When the complex formed by a missing O atom and N on the O site in cubic yttrium oxide (space group Ia-3, no. 206) (+2 charge state, S = 1/2, symmetry close to C1) is calculated with r²SCAN on HSE06 geometries, the integrated spin density summed over all N sites is 0.85 electrons, the integrated spin density summed over all O sites is 0.12 electrons and the integrated spin density summed over all Y sites is 0.03 electrons.
When the complex formed by N on the O site and N on the O site in anatase (titanium dioxide) (-1 charge state, S = 1/2, symmetry close to C1) is calculated with HSE06 (remark: this charge is never the stable one), the integrated spin density summed over all N sites is 0.89 electrons, the integrated spin density summed over all O sites is 0.15 electrons and the integrated spin density summed over all Ti sites is -0.04 electrons.